compound	symmetry	case	functional	remark	energy of formation [eV]
Hg3 S4 Se2 Zn3	Cm	neutral Zn interstitial, relative to the pure elements, supercell of 36 atoms	r²SCAN	doubtful: it includes the strain energy of another functional's geometry	1.24
Tl2PdBr4	P4/mmm	neutral Br vacancy, 28-atom cell, from the pure elements	DFT-LDA	doubtful: it includes the strain energy of another functional's geometry	2.73